First-principles data

tetragonal Al3Zr (I4/mmm, No. 139), W_Al, Al on 4e sites, Al3Zr prototype (D0_23) by r²SCAN + defect scattering theory (remark: not checked against measurements) => average residual resistivity per at.% over crystal directions, dilute limit 45.7 μΩ cm per at.%, a-axis residual resistivity per atomic percent in the dilute limit 31.9 μΩ cm per at.%, specific residual resistivity along the c axis (dilute limit) 73.3 μΩ cm per at.%
amorphous In-Ga oxide (In:Ga = 3:1), In atom (neighbours O at 2.05, 2.15, 2.19, 2.19, 2.35 and 2.64 Å; nearest metal Ga at 3.04 Å; 3.16 Å from the defect) at interstitial H (charge +1; as a hydroxyl; nearest metals In at 2.5 Å, In at 2.7 Å, In at 2.7 Å, Ga at 2.8 Å and Ga at 2.9 Å) by r²SCAN ΔSCF (remark: not checked against measurements; a learned potential made the glass; includes a lasting rearrangement of the glass; without the cell's charged background, about 0.2 eV higher per unit of positive charge) => ΔBE(In 3d) relative to the In mean in the defect-free film 0.13 eV
O3 adsorbed on diamond(100)-(2×1), with one H on each dimer atom, coverage 0.99 per nm², intact by HSE06-D3//r²SCAN+rVV10 (remark: not checked against measurements; the gap nearly closes, so it's sensitive to the cell and method) => adsorption energy, defined as E(adsorbate/surface) − E(surface) − E(free adsorbate) -0.14 eV
Sn on B's site beside an adatom of H in free-standing monolayer h-BN by HSE06 (remark: depends on the cell's size; a lower bound, as the guest's own compounds aren't counted; not checked against measurements) => formation energy when neutral (B-rich, with Sn from α-Sn and H from H2 gas) 4.36 eV, formation energy when neutral (N-rich, with Sn from α-Sn and H from H2 gas) 1.69 eV
gas-phase dissociative ionization e⁻ + TeH(iPr) → Te(iPr) + H⁺ + 2 e⁻ by CCSD(T)//ωB97X-D3(BJ) (remark: not checked against measurements; a structure keeps a stray imaginary mode) => minimum energy thermochemically required for the reaction at 0 K 16.31 eV
PCl3 adsorbed on α-quartz SiO2(0001) with 9.7 geminal silanols per nm², coverage 0.70 per nm², intact by RPBE-D3//r²SCAN+rVV10 (remark: the same calculation in r2SCAN+rVV10 missed its lab check) => adsorption energy, defined as E(adsorbate/surface) − E(surface) − E(free adsorbate) -0.29 eV
gas-phase dissociative ionization e⁻ + MoCp(NH2) → Mo(NH2)⁺ + Cp + 2 e⁻ by CCSD(T)//ωB97X-D3(BJ) (remark: not checked against measurements) => minimum energy thermochemically required for the reaction at 0 K 10.76 eV
hexagonal La2O3, Gd_La by r²SCAN with HSE06 band edges (remark: the carriers may be the host's own; a charge may not be stable; a further charge may be stable) => highest thermodynamically stable charge state 2 e
Ir(111) surface with a 1/4 ML (2×2) oxygen overlayer in fcc hollow sites, O atom (bonded to Mo) of intact adsorbed MoO2Cl2, adsorbed at a surface density of 0.98 × 10¹⁴ per cm² by RPBE ΔSCF on r²SCAN+rVV10 geometries (remark: its lab check passed, but had no case like this; a bond of the surface opens) => O 1s core-level binding energy relative to E_F (calibrated against one experimental peak) 529.73 eV
monoclinic HfO2 (P21/c), Fe on Hf's site, charge 0, spin 2, about C1 symmetry, nucleus: Fe with 6 O at 1.82 to 2.26 Å, part of the defect and with the most spin by HSE06 (remark: the ground state is unsure) => N↑ − N↓ in the atom's Voronoi cell 3.777 electrons, site-projected net spin of s character (PAW sphere) 0.020 electrons, p contribution to the site's PAW-sphere spin magnetisation 0.033 electrons, N_d↑ − N_d↓ in the atom's PAW sphere 3.686 electrons
GaF3(01-12) with one added GaF3 unit, reaction Ga(acac)* + 2 F* → GaF2(acac)(g) at the added Ga atom (originally bonded to 6 F), 2.01 nm² cell by RPBE//r²SCAN+rVV10 (remark: not checked against measurements) => desorption energy of the etching product -0.25 eV
diamond cubic Si (Fd-3m), B on Si's site next to N on Si's site, charge 0, C3v symmetry, atom: the defect's N, with 3 Si as neighbours by r²SCAN => on-site IFC along the stiffest principal axis (rest of the lattice fixed) 18.6 eV/Å², on-site force constant along the intermediate principal axis (all other atoms fixed) 18.3 eV/Å², self-force constant along the softest principal axis with the rest of the lattice frozen 5.76 eV/Å²
orthorhombic BaAg (Pnma, No. 62), r²SCAN geometry, b < c < a setting by PBEsol + Boltzmann transport with a constant mean free path (remark: the same calculation in r2SCAN missed its lab check; the mean Hall coefficient's sign depends on the scattering that is assumed) => initial slope dρ_H/dB of the ordinary Hall resistivity for B ∥ a at 295 K (negative if electron-like) 0.686 ×10⁻¹⁰ m³/C, 295 K ordinary Hall coeff. (low field, B along b, − for electrons, + for holes) -6.08 ×10⁻¹⁰ m³/C, initial slope dρ_H/dB of the ordinary Hall resistivity at 295 K for B ∥ c (negative if electron-like) 1.17 ×10⁻¹⁰ m³/C, ordinary R_H at 295 K (low-field limit, directional average, negative if electron-like) -1.41 ×10⁻¹⁰ m³/C
amorphous In2O3, O atom (bonded to 4 In; to 3 In without the defect; 3.56 Å from the defect) at interstitial H (charge -1; as a hydroxyl; nearest metals In at 2.7 Å, In at 2.9 Å, In at 2.9 Å, In at 3.0 Å and In at 3.2 Å) by r²SCAN (remark: such values missed their lab check; a learned potential made the glass; the structure isn't a minimum in HSE06; it may ionize in a larger cell; metals trap two of the electrons, and in HSE06 such forms are almost never as stable as charge +1; includes a lasting rearrangement of the glass) => oxygen-17 quadrupolar coupling C_Q -2.07 MHz, quadrupole asymmetry parameter η 0.89
zinc-blende BP (F-43m), interstitial Cr by r²SCAN with HSE06 band edges (remark: a lower state may be missing; such peaks were too low in GaN) => emission maximum assuming radiative electron capture by a center of charge +1 1.12 eV
orthorhombic Re3B (Cmcm, No. 63) by r²SCAN (remark: not checked against measurements; the lattice has imaginary phonons at 295 K in one or more functionals) => spin-summed Fermi surface area 32.8 Å⁻², mean Fermi velocity v_F 5.16 ×10⁵ m/s, Fermi-level DOS per atom 0.557 states/(eV atom)
amorphous phase of In-Ga-Zn-O with 2:1:1 cation stoichiometry, Ga atom (bonded to 4 O at 1.83 to 1.90 Å) (the higher in coupling of 2 such), quenched structure 7, no defects by HSE06 on r²SCAN geometries (remark: such values missed their lab check; a learned potential made the glass) => NQCC C_Q for Ga-71 19.9 MHz
amorphous InGaZnO4 of low density (5.24 g/cm³), O atom (bonded to 1 In and 3 Zn; to 2 In and 2 Zn without the defect; 3.87 Å from the defect) at an O vacancy (charge 0; the missing O was bonded to 1 In, 1 Ga and 1 Zn; nearest metals Ga at 1.4 Å, Zn at 1.8 Å, In at 2.2 Å, Zn at 3.0 Å and In at 3.5 Å) by r²SCAN (remark: not checked against measurements; a learned potential made the glass; with the core hole its sign may differ) => O 1s XPS binding energy shift (initial-state approximation) referenced to the mean of all O sites in the defect-free film -0.33 eV, initial-state ΔBE(O 1s) vs. the same atom without the defect -0.21 eV
bare, unpassivated (100) TiN, C atom (bonded to O and Mo, and to Ti of the surface) of intact adsorbed Mo(CO)6, adsorbed at a surface density of 0.86 × 10¹⁴ per cm² by PBEsol ΔSCF on r²SCAN+rVV10 geometries (remark: not checked against measurements) => C 1s core-level shift (work function of the adsorbate-free surface added) with respect to C bound to O and Mo in gaseous molybdenum hexacarbonyl -5.71 eV
CHCHC* → CHC* + CH* on Ni-terminated δ-Ni2Si(100) (lattice parameters b < a < c) by harmonic transition-state theory on RPBE//rev-vdW-DF2 => log10 of the rate constant of the forward reaction in s⁻¹ at 200 °C -6.7, log10 of the rate constant of the forward reaction in s⁻¹ at 300 °C -3.0, log10 of the rate constant of the forward reaction in s⁻¹ at 400 °C -0.5, log10 of the reverse rate coefficient in s⁻¹ per surface site at 300 °C, for unit coverages of the reacting species 5.1
the gas-phase reaction [InMe2I]2 → 2 InMe2I by CCSD(T)//PBE0-D3(BJ) => enthalpy change of dissociation at 298 K 116.2 kJ/mol
a-MoO3 surface (4.1 OH nm⁻²) representing the native oxide of molybdenum, tetrakis(dimethylamido)hafnium adsorbed on a full inhibitor layer of aniline (bound by aniline + OH* → C6H6N* + H2O; 2.7 per nm²), surface cell area 1.46 nm², p = 10 Pa by transition-state theory on rev-vdW-DF2//r²SCAN+rVV10 (remark: not checked against measurements; one patch of a glass that a learned potential made; with estimated vibrations) => log10 θ_mol,eq (fractional, non-reactive) at 250 °C -3.1
originally bare (10-10) face of wurtzite-type ZnO after uptake of 8.9 HCl molecules per square nanometer, reaction HCl(g) → HCl(surface, split or whole), 1.34 nm² supercell by RPBE//r²SCAN+rVV10 (remark: not checked against measurements; a rebuilt layer, which a real surface needn't reach) => coverage-averaged reaction energy, 0 → this coverage -1.28 eV, mean energy of reaction for raising the coverage from 6.0 per nm² to this value -1.10 eV
amorphous HfO2 on amorphous InGa3Zn2O8, Zn atom (bonded to 3 O at 1.88 to 2.00 Å; 3.6 Å into the amorphous InGa3Zn2O8 from the interface) in a stack by r²SCAN ΔSCF on HSE06 geometries (remark: atoms' shifts narrowly missed their lab check; one small model of the interface) => core-level shift (CLS) of Zn 2p from its mean binding energy at interior sites of the amorphous InGa3Zn2O8 0.02 eV
(22-49)[1-100] STGB in hcp Ru by RPBE (remark: the same calculation in r2SCAN missed its lab check) => excess energy of the grain boundary per unit area 2.018 J m-2
Al-terminated θ-CuAl2(110) / 6 atomic planes of rock-salt TiN(001) / Al-terminated θ-CuAl2(110) junction, layers given from bottom to top, coincidence supercell of 5:12:5 surface cells, strain ≤ 2.8%, close-packed directions rotated by 16° then 16° from one crystal to the next by r²SCAN + Landauer transport (remark: this method missed its lab check on sharp joins of pure metals; an idealized interface; may not be converged; a lower structure may exist) => Sharvin-corrected specific resistance 3.40 fΩ m², average reflection probability R 75.2 %, Landauer conductance per unit cross-sectional area 0.2212 ×10¹⁵ S/m²
Ge–Sn oxidation reaction between HO2⁻ and the GeH2(OH)–SnH3 molecular cluster model of GeSn in aqueous solution, +3 explicit H2O, 1 M etchant, 1-step oxidation by r²SCAN-D4/SMD//B3LYP-D4 (remark: this method missed its lab check; the change with temperature is unreliable) => per-bond log10 TST rate (rate in s⁻¹) for 1 M etchant at T = 80 °C 7.6
single Ru adatom on a free monolayer of MoS2, with one top S in 16 missing, no chemical reaction with the support by rev-vdW-DF2 (remark: the same calculation in r2SCAN+rVV10 missed its lab check) => energy required to remove the adatom from the surface to vacuum as a free atom 4.99 eV
native oxide of Co metal (wurtzite CoO(0001) model, 5.7 bridging OH groups per nm²), reaction O-H* + HfCp(OMe)3 → O-Hf(C5H5)(OMe)2* + MeOH (HfCp(OMe)3 = (cyclopentadienyl)trimethoxohafnium), surface cell area 1.40 nm² by r²SCAN+rVV10 => Bader charge of the reacting H atom at the transition state 0.61 e, Bader charge of the reacting Hf atom at the transition state 2.58 e
H-covered GaN(0001), reaction AlCl3(g) + H* → AlCl2* + HCl(g) (exchange with a surface group; the molecule's Cl atom bonds to the surface group's H atom, and the rest of the molecule stays on the surface) at a surface Ga atom, H on three top atoms in four, 1.05 nm² cell by r²SCAN+rVV10 => zero-point correction to the activation barrier (from an intermediate) -0.09 eV, zero-point energy correction to the transition-state energy relative to the separated reactants -0.04 eV, change in zero-point energy on adsorption, before reaction 0.03 eV, ZPE correction to the reaction energy, separated reactants → separated products -0.02 eV
CH3CH2CHCH2 adsorbed on the Rh(211) surface by detailed balance with unit sticking on r²SCAN+rVV10//rev-vdW-DF2 (remark: the same calculation in rev-vdW-DF2 missed its lab check on binding energies; the slab's lower magnetic state isn't used) => log10 k_des (s⁻¹) at 200 °C -4.9, log10 k_des (s⁻¹) at 300 °C -1.0, log10 k_des (s⁻¹) at 400 °C 1.7
reaction MoH2Cp2* → MoH2(cyclo[CCHCHCHCH])(Cp)* + H* on Si-terminated tetragonal MoSi2(112) precovered with 15.7 Si per nm², supercell area of 1.65 nm² by harmonic transition-state theory on rev-vdW-DF2 (remark: this method missed its lab check on clean surfaces' barriers; the barrier may be far too high, as the path may not begin at the reactant's lowest pose; the surface itself rearranges; the layer rearranges into a lower form than its reference; the search may have missed a lower arrangement of the layer; the layer is metastable; may be too fast, as any rise to the separated fragments isn't counted) => log10 of the reaction probability per incident gas molecule at 300 °C -5.8